First-principles data

compound	system	method	remark	transition level above valence band of amorphous Si3N4 (+2/+1) [eV]	transition level below conduction band of amorphous Si3N4 (+2/+1) [eV]	transition level above valence band of amorphous SiO2 (+2/+1) [eV]	transition level below conduction band of amorphous SiO2 (+2/+1) [eV]
extra B atom at an interstitial site near the SiO2/Si3N4 interface	1.1 Å into the amorphous Si3N4 from interface 2, bonded to 1 N + 2 O at charge +3, bonded to 1 N + 1 O + 1 Si at charge -1	HSE06 hybrid DFT	one site in one model; a metastable level; the glass itself may hold the carrier; includes a wider rearrangement of the stack; its rebonding leaves an atom further out short of a bond; the defect moves or rebonds away from this site; this method missed its lab check	0.57	3.87	2.90	4.57